We ran B2GP-PLYP-D3(BJ)//ωB97X-D3(BJ) on the gas-phase electron-impact dissociative ionization POF2 + e⁻ → O⁺ + PF2 + 2e⁻ (remark: not checked against measurements) and found that its thermochemical threshold at 0 K is 18.70 eV.
We ran r2SCAN ΔSCF on r2SCAN+rVV10 geometries on a surface W atom (bonded to 10 W, and to Cl of the adsorbate; level with the adsorbate-free surface's top heavy atom; one of 6 alike) beside intact adsorbed MoCl5 on bare W(110) slab (coverage 0.88 per nm²) (remark: its lab check passed, but had no case like this; may be in another magnetic state; at best metastable, as a reacted form is lower) and found that its W 4f7/2 binding energy (referenced to the Fermi level, calibrated to one measured line) is 31.18 eV, its W 4f7/2 core-level shift with respect to the substrate line is -0.21 eV, its W 4f7/2 initial-state shift vs. the substrate line is 0.03 eV and its final-state relaxation term in BE(W 4f7/2) − BE(substrate W 4f7/2) is -0.24 eV.
When the surface reaction COH_ads → OH_ads + C_ads over Mo(110) is calculated with RPBE//rev-vdW-DF2, the forward activation barrier from the adsorbed reactant is 0.87 eV.
We ran rev-vdW-DF2 on the CH2C(O)O/Cu(111) adsorption system and found that its total net Bader charge summed over the adsorbate atoms is -1.00 e, its work function change upon adsorption at one adsorbate per 0.9 nm² is 0.10 eV and its ω_max of the adsorbate (harmonic) is 3113 cm⁻¹.
When a C atom (in C3H9Si; bonded to 3 H and Si; one of 3 alike) of reacted SiHMe3 (split into C3H9Si (on Co) and H (on Co and Si)) on clean Si-Co-Si trilayer-terminated CoSi2(111) (coverage 0.91 per nm²) is calculated with r2SCAN ΔSCF on r2SCAN+rVV10 geometries (remark: not checked against measurements; other products may be lower), the core-level C 1s binding-energy shift (relative to C bonded to 3 H and Si in gaseous SiHMe3, after adding the adsorbate-free surface's work function) is -1.62 eV, the initial-state part of the C 1s shift (relative to C bonded to 3 H and Si in gaseous SiHMe3, after adding the adsorbate-free surface's work function) is 0.56 eV and the final-state (screening) part of the C 1s shift (relative to C bonded to 3 H and Si in gaseous SiHMe3, after adding the adsorbate-free surface's work function) is -2.18 eV.
When the gas-phase oxidative addition Pt(acac)2 + H2O → PtH(acac)2(OH) (acac: acetylacetonate) is calculated with transition-state theory with Eckart tunneling on PW6B95-D3(BJ)//ωB97X-D3(BJ) (remark: the same calculation in ωB97M-V missed its lab check on rates; may be far slower at low pressure), the log10 k at 100 °C (high-pressure limit, k in cm³ molecule⁻¹ s⁻¹) is -41.4, the log10 k at 200 °C (high-pressure limit, k in cm³ molecule⁻¹ s⁻¹) is -35.5, the log10 k at 300 °C (high-pressure limit, k in cm³ molecule⁻¹ s⁻¹) is -31.5 and the log10 k at 400 °C (high-pressure limit, k in cm³ molecule⁻¹ s⁻¹) is -28.7.
We ran r2SCAN+rVV10//rev-vdW-DF2 on SiH2I_ad → SiH2_ad + I_ad on δ-Ni2Si (100) (Ni-terminated, axes b < a < c) (remark: not checked against measurements; a pose with a barely broken bond is lower) and found that its reaction energy at infinite separation of the adsorbed species is -0.22 eV.
When Ga interstitial migration in alpha-quartz SiO2 (space group P3221, No. 154) (path: the lowest for long-range travel along one line, charge +3) is calculated with DFT (r2SCAN) (remark: not checked against measurements), the migration energy is 0.20 eV.